DFT results

Task: estimate the r2SCAN+rVV10 result for C6H12Cl2HgN4S3 in P-1.
Answer: formation energy -0.2 eV atom⁻¹

Task: estimate the DFT-HSE06 result for Rh2CoSe6 in C2/m.
Answer: DOS within ~0.2 eV of E_F 0.172 states/eV per atom

Q: What does PET-OMat-S (machine-learned potential) give for tetragonal Ag₄SnTe₄ in I-42m?
A: The cell volume per atom is 31 Å^3/atom.

Task: estimate the PET-OMat-S (machine-learned potential) result for orthorhombic Ti₂Fe₂Ir₄CoNi₃Ga₄ in Fmm2 (remark: without LO-TO splitting).
Answer: highest Γ-point phonon frequency 310 cm⁻¹